Calculated properties

According to HSE06, the (100) surface of YRh2Zn4 in P42/mnm (14.7 Å film) has a density of states within about 0.2 eV of the Fermi level of 0.284 states/eV per atom. At the PBEsol level, the (100) face of tetragonal intermetallic SrMgAg5 in I-4m2, #119 (7.2 Å thin film) (remark: doubtful) shows a density of states within about 0.2 eV of the Fermi level of 0.362 states/eV per atom. According to HSE06, the (100) surface of Y2Pd2Au in P4/mbm (3.7 Å film) (remark: doubtful) has a density of states within about 0.2 eV of the Fermi level of 0.678 states/eV per atom. According to r2SCAN+SOC, the (010) surface of Ca3Pd2Au in Cmmm (22.2 Å film) has a density of states within about 0.2 eV of the Fermi level of 0.358 states/eV per atom. At the PBEsol level, the (001) face of monoclinic Nb2Te (niobium telluride) in C2/m, #12 (9.5 Å thin film) shows a density of states within about 0.2 eV of the Fermi level of 0.399 states/eV per atom. According to BEEF-vdW, a (110) film of intermetallic Ti3TaNb (~10 Å thick, indexed on the ordered crystal's axes, outermost Nb replaced by V) has a density of states within about 0.2 eV of the Fermi level of 1.576 states/eV per atom, a spin polarisation near the Fermi level of -0.17 % and a largest spin moment on one atom of 1.481 μB. According to PBEsol, tetragonal intermetallic BaSr4Zn in P4/mmm, #123 has a density of states within about 0.2 eV of the Fermi level of 1.269 states/eV per atom, a shear modulus (Hill average) of 8.27 GPa, a Young's modulus (Hill average) of 20.75 GPa, an elastic constant C11 of 33.50 GPa, an elastic constant C12 of 1.30 GPa and an elastic constant C13 of 9.89 GPa. At the r2SCAN level, a (110) film of platinum digermanide (~11 Å thick, outermost Pt replaced by Ir) shows a density of states within about 0.2 eV of the Fermi level of 0.441 states/eV per atom. According to PBEsol, the (10-11) face of hexagonal intermetallic TiRh3 in P6_3/mmc, #194 (9.5 Å thin film) has a density of states within about 0.2 eV of the Fermi level of 0.941 states/eV per atom. At the PBEsol level, a (001) film of intermetallic AuAg4 (thickness ≈ 10 Å, indexed as {100} in the underlying cubic cell, Li substituted for the outermost Ag) shows a density of states within about 0.2 eV of the Fermi level of 0.355 states/eV per atom. At the MS-B86bl level, the (110) surface of CaLa in P4/nmm (10.5 Å film) (remark: doubtful) shows a density of states within about 0.2 eV of the Fermi level of 1.408 states/eV per atom. At the HISS level, a sheet of orthorhombic NbSe5 (niobium selenide) in Cmcm, #63 (3 monolayers) shows a density of states within about 0.2 eV of the Fermi level of 0.216 states/eV per atom. According to PBEsol, the (100) surface of SrAg4 in I4/mmm (6.4 Å film) (remark: doubtful) has a density of states within about 0.2 eV of the Fermi level of 0.412 states/eV per atom. According to r2SCAN, cubic intermetallic TiTaMoCo in F-43m, #216 (remark: doubtful) has a density of states within about 0.2 eV of the Fermi level of 0.499 states/eV per atom. According to PBEsol, the (10-10) face of hexagonal intermetallic Y6MnSn2 in P-62m, #189 (7.0 Å thin film) has a density of states within about 0.2 eV of the Fermi level of 0.871 states/eV per atom, a spin polarisation near the Fermi level of -10.21 % and a largest spin moment on one atom of 2.445 μB. According to LDA, the (110) face of cubic intermetallic ScAgZn2 in Fm-3m, #225 (4.5 Å thin film) has a density of states within about 0.2 eV of the Fermi level of 0.665 states/eV per atom.